{"formula": "cesium fluorosilicate", "sg": "Fm3̄m", "case": "(110) face, 12.5-Å-thick slab", "xc": "PBEsol", "surface energy γ [J m⁻²]": 0.16}
{"formula": "ordered Mg₀.₅Zn₀.₅O", "sg": "P3m1", "case": "(112̄0) face, 6.5-Å-thick slab", "xc": "SevenNet-0 (machine-learned potential)", "surface energy γ [J m⁻²]": 1.12}